First-principles data

Within r2SCAN, Pb₂TlTaO₆ [Fm-3m, cubic] is found to have a calculated min. direct gap of 2.650 eV.
cubic double perovskite MgSr₂TeO₆ [Fm-3m, cubic] was studied in RPBE, where its calculated min. direct gap equals 2.782 eV.
Within LDA, Ge₃Si [R3m, rhombohedral] is found to have a calculated min. direct gap of 0.368 eV.
CsGaS₂-mC16 (+0.5% strain applied along the [010] axis) was studied in rev-vdW-DF2, where its calculated min. direct gap equals 2.826 eV.
sinoite (disilicon dinitride oxide) (+1% strain along [001], no Poisson relaxation) was studied in HSE06@PBE, where its calculated min. direct gap equals 6.305 eV.
Within PBE0, LaScTa₂O₈ [P2, monoclinic] is found to have a calculated min. direct gap of 6.358 eV.
Within HSE06@PBE, Hf₃SnO₈ [I-42m, tetragonal] is found to have a calculated min. direct gap of 5.552 eV.
Within TPSS, rutile (titania) ((100) plane strained biaxially by -1.5%) is found to have a calculated min. direct gap of 2.029 eV. In the lab, unstrained TiO2 (rutile, P42/mnm) shows a smallest direct gap of 3.2 eV.
Within HSE06, Sn₂GeSi [C2/m, monoclinic] is found to have a calculated min. direct gap of 0.152 eV.
Within rev-vdW-DF2, a nanosheet of molybdenum(IV) sulfide (in-plane ε_xx = ε_yy = +1%) is found to have a calculated min. direct gap of 1.645 eV.
Within LDA, anticotunnite caesium sulphide is found to have a calculated min. direct gap of 2.077 eV.
A nanosheet of ZrSnS₂Se₂ (in-plane ε_xx = ε_yy = -3%) was studied in HSE06, where its calculated min. direct gap equals 1.244 eV.
Within PBE, Mo2SSe3 [P-6m2] (-1% biaxial strain in the (0001) plane) is found to have a calculated min. direct gap of 1.018 eV.
chalcopyrite zinc germanium arsenide was studied in HSE06, where its calculated min. direct gap equals 0.839 eV. When it is measured, the band gap is 1.15 eV.
Within GW (G0W0 from PBE), Ga₄TeSeS₂ [P3m1, trigonal] is found to have a calculated min. direct gap of 1.248 eV.
Within rSCAN, GeSi5N8 [R-3m] is found to have a calculated min. direct gap of 2.920 eV.